O7 Ti2 V2 (Fd-3m) by DFT-HSE06 → calculated density 4.645 g/cm3, average nearest-neighbor distance ⟨dNN⟩ 1.962 angstrom, cell parameter a 9.603 angstrom, mean bond length between the V site and its 8 nearest neighbours 2.222 angstrom